First-principles data

Na4Co7O16 [No. 4] by GGA-PBEsol -> formation enthalpy -1.12 eV atom⁻¹
C10H8FNO2S [No. 2] by DFT-LDA (remark: doubtful: it includes the strain energy of another functional's geometry) -> formation enthalpy -0.20 eV atom⁻¹
Pd3In4 [No. 12] by MS-B86bl (remark: doubtful: it includes the strain energy of another functional's geometry) -> formation enthalpy -0.44 eV atom⁻¹
PdNi3B2 [No. 42] by DFT-LDA (remark: doubtful: it includes the strain energy of another functional's geometry) -> formation enthalpy -0.27 eV atom⁻¹
AgScSe2 [P42/m] by SevenNet-0 (machine-learned potential) -> formation enthalpy -0.97 eV atom⁻¹
MgC4O4 [No. 141] by r²SCAN -> formation enthalpy -1.08 eV atom⁻¹
Mg2HgO3 [P2/m] by rSCAN (remark: doubtful: it includes the strain energy of another functional's geometry) -> formation enthalpy -1.94 eV atom⁻¹
Zr2WSi2 [No. 127] by HSE (remark: doubtful: it includes the strain energy of another functional's geometry) -> formation enthalpy -0.83 eV atom⁻¹